{"formula": "Sn7Si", "sg": "P-43m", "xc": "DFT-LDA", "remark": "doubtful: it includes the strain energy of another functional's geometry", "formation enthalpy [eV/atom]": 0.06}
{"formula": "tetragonal PtCu", "sg": "P4mm, no. 99", "xc": "OFR2", "formation enthalpy [eV/atom]": -0.10}
{"formula": "tetragonal MgZr₂Cu", "sg": "P4mm, no. 99", "xc": "GGA-PBEsol", "formation enthalpy [eV/atom]": -0.07}
{"formula": "rhombohedral AuSn₂", "sg": "R3̄m, no. 166", "xc": "r²SCAN+rVV10", "formation enthalpy [eV/atom]": -0.06, "lab value": "AuSn2 (ε, Pbca): formation enthalpy -42.43 kJ/mol (273 K)"}